Crystal	Symmetry	System	experimental value	Method	Remark	Result
PaCu4Al2	I4/mmm	-	-	DFT (r2SCAN)	-	E_form -0.24 eV per atom
L12 Pd3Au	Pm-3m	-	-	DFT (r2SCAN)	-	cell volume per atom 15.6 Å^3/atom
Ca5V3O13	P6_3/m	-	-	DFT (r2SCAN)	-	cell volume per atom 13.8 Å^3/atom
SrRh6B4	P6/mmm	-	-	DFT (r2SCAN)	-	calculated band gap E_g 0.00 eV
SnS2	P21/c	-	SnS2 (berndtite, P-3m1): bulk modulus = 29 GPa (single crystal, isothermal, linear P-V fit to 5 GPa, static compression)	r2SCAN+rVV10	-	K_0 11 GPa
Ba4Mo3O10	I4/mmm	-	-	DFT (r2SCAN)	-	cell volume per atom 14.3 Å^3/atom
Mn3FeS6(11-20) surface	R-3	-	-	DFT (r2SCAN)	-	surface energy per unit area 0.51 J m-2
Bi4Se3S3	Pmc21	-	-	DD-RSH-CAM with spin-orbit coupling	-	calculated smallest vertical gap relative to the band gap E_g, both from DD-RSH-CAM 0.00 eV
Sr3P4	Fdd2	-	-	DFT (r2SCAN)	-	K_0 45 GPa
NaGdTi2O6	Pmc2_1	-	-	r2SCAN+U	-	cell volume per atom 11.2 Å^3/atom
RaZr2O5(010) surface	C2/m	-	-	DFT (r2SCAN)	-	surface energy per unit area 0.98 J m-2
rutile GeO2(310) surface	-	-	-	DFT (r2SCAN)	-	surface energy per unit area 1.41 J m-2
AlB	R3m	-	-	linear response in r2SCAN	-	EPC constant λ 0.50
CuMg2GaSe4	I-42m	-	-	an optimally tuned hybrid (PBE-based)	-	tuned short-range Fock exchange fraction α 28.1 %; spread of the WF selected for tuning 0.70 Å²
IrGeAs	P2_1/c	-	-	DFT (r2SCAN)	-	calculated band gap E_g 0.00 eV
Ba2PtAl	R3m	-	-	DFT (r2SCAN)	-	shear elastic modulus 3 GPa; Young modulus 8 GPa
KHgSbS3	C2/c	-	-	DFT (r2SCAN)	-	E_form -0.66 eV per atom
Ca2VO4	Fd-3m	-	-	hybrid DFT (HSE06)	-	calculated band gap E_g 2.53 eV
Bi4O4Se3	Amm2	(100) surface	-	DFT (r2SCAN)	perhaps lowered by a distortion	surface energy per unit area 0.44 J m-2
LiLa2RuO6	P21/c	gap: G0W0, wavelength: 365, period: 100, width: 30, height: 150	-	r2SCAN with the gap of VASP's G0W0@r2SCAN, with independent particles	-	Re(ñ) of the film at 365 nm 2.84; k_film(365 nm) 0.26
CaCu4P2	P4_2/mnm	-	-	DFT (r2SCAN)	-	shear elastic modulus 61 GPa; Young modulus 156 GPa
MgHfO3(11-26) surface	R3c	-	-	DFT (r2SCAN)	-	surface energy per unit area 1.89 J m-2
Mg5SeS4	I4/mmm	-	-	r2SCAN+rVV10	-	cell volume per atom 18.1 Å^3/atom
Li4Ni3Sn(PO4)4	Pm	-	-	derived from displacements and Berry phases for the dielectric response (r2SCAN+U)	-	lowest polar transverse optical phonon frequency ω_TO 81 cm⁻¹